Compound	Case	Theory	Remark	Minimum Zn-Ru distance between adsorbate Zn and surface Ru [Å]	Largest change in Zn–C bond distance upon adsorption [Å]
ZnMe2 adsorbed on bare Ru(0001)	coverage 0.99 per nm², intact	r2SCAN+rVV10	at best metastable, as a reacted form is lower in r2SCAN+rVV10	2.51	0.063